First-principles data

3R-tantalum diselenide / HSE06+D3(BJ) / average DOS within approximately ±0.4 eV of the Fermi level 0.522 states/eV per atom
Nb3Co (space group #223) / GGA-PBEsol / average DOS within approximately ±0.4 eV of the Fermi level 1.027 states/eV per atom
CoNiInSb (space group Pmn21) / LAK / average DOS within approximately ±0.4 eV of the Fermi level 0.602 states/eV per atom
Co4Al3Si (space group #123) / GGA-PBEsol / average DOS within approximately ±0.4 eV of the Fermi level 0.533 states/eV per atom / spin polarization P close to the Fermi level 9.82 % / highest spin magnetic moment among all atomic sites 0.445 Bohr magnetons / magnetocrystalline anisotropy energy (MAE, easy axis positive) 0.000 meV per atom / magnetocrystalline anisotropy energy density (positive for an easy axis) -0.005 MJ/m³ / orbital contribution to the magnetic moment of the most magnetic element 0.007 Bohr magnetons
TiRhCu2Ni2 (space group #44), 1 + 1 superlattice / r2SCAN meta-GGA (remark: doubtful: the average over energy may be far from the value at the Fermi level itself, and can even change the other way) / average DOS within approximately ±0.4 eV of the Fermi level 0.870 states/eV per atom
Mo2Cu3Ni3 (space group #187) / r2SCAN+rVV10 / average DOS within approximately ±0.4 eV of the Fermi level 1.105 states/eV per atom
MoP2 (space group Cmc21) / vdW-DF-C09 / average DOS within approximately ±0.4 eV of the Fermi level 0.182 states/eV per atom
Zr2ZnN (space group #63) / GGA-PBEsol / average DOS within approximately ±0.4 eV of the Fermi level 0.457 states/eV per atom
Ti4AlGaO2 (space group P-3m1), 2 + 2 superlattice / BEEF-vdW / average DOS within approximately ±0.4 eV of the Fermi level 0.641 states/eV per atom
ordered InSe0.5S0.5 (space group #123), 3 + 3 superlattice / HSE06 hybrid DFT / average DOS within approximately ±0.4 eV of the Fermi level 0.387 states/eV per atom
Ge2AsP (space group Amm2), 3 + 3 superlattice / HSE06 hybrid DFT (remark: doubtful: the k-mesh, or the interpolation on it, may be too coarse) / average DOS within approximately ±0.4 eV of the Fermi level 0.179 states/eV per atom
ScInTe2 (space group P-6m2), 4 + 4 superlattice / r2SCAN meta-GGA / average DOS within approximately ±0.4 eV of the Fermi level 0.381 states/eV per atom
NbRu3 (space group #194) / LAK / average DOS within approximately ±0.4 eV of the Fermi level 1.117 states/eV per atom
LaPdGaN (space group #129) / WC / average DOS within approximately ±0.4 eV of the Fermi level 0.345 states/eV per atom
ErIrSi3 (space group I4mm) / PBEsol+SOC / average DOS within approximately ±0.4 eV of the Fermi level 1.145 states/eV per atom / highest spin magnetic moment among all atomic sites 2.353 Bohr magnetons / magnitude of the largest atomic orbital magnetic moment 3.600 Bohr magnetons
SrNiPdGaSi (space group #28), 2 + 2 superlattice / HSE06 hybrid DFT / average DOS within approximately ±0.4 eV of the Fermi level 0.452 states/eV per atom
MnRhZn2 (space group #123) / AM05 / average DOS within approximately ±0.4 eV of the Fermi level 0.603 states/eV per atom / spin polarization P close to the Fermi level -46.55 % / highest spin magnetic moment among all atomic sites 3.567 Bohr magnetons
Co2Cu3Pd3 (space group #47), 1 + 1 superlattice / HSE06 hybrid DFT (remark: doubtful: it relaxed to a cell whose proportions differ from the given one's by over 8%) / average DOS within approximately ±0.4 eV of the Fermi level 0.238 states/eV per atom / spin polarization P close to the Fermi level -18.50 % / highest spin magnetic moment among all atomic sites 2.622 Bohr magnetons
Co2PtNi3 (space group #38) / r2SCAN meta-GGA / average DOS within approximately ±0.4 eV of the Fermi level 1.039 states/eV per atom / spin polarization P close to the Fermi level -71.98 % / highest spin magnetic moment among all atomic sites 1.997 Bohr magnetons
Ta2NiIrP2 (space group #31), 2 + 2 superlattice / HSE06 hybrid DFT / average DOS within approximately ±0.4 eV of the Fermi level 0.355 states/eV per atom
YZrCoNiAl (space group #25), 1 + 1 superlattice / r2SCAN+rVV10 / average DOS within approximately ±0.4 eV of the Fermi level 0.879 states/eV per atom
Cu3Sn (space group #194) / r2SCAN meta-GGA / average DOS within approximately ±0.4 eV of the Fermi level 0.253 states/eV per atom
CdHgSeS (space group #160), 1 + 1 superlattice / SCAN+rVV10 / average DOS within approximately ±0.4 eV of the Fermi level 0.373 states/eV per atom
La2CoPdGe4Si2 (space group #99), 2 + 2 superlattice / MS-PBEl / average DOS within approximately ±0.4 eV of the Fermi level 0.334 states/eV per atom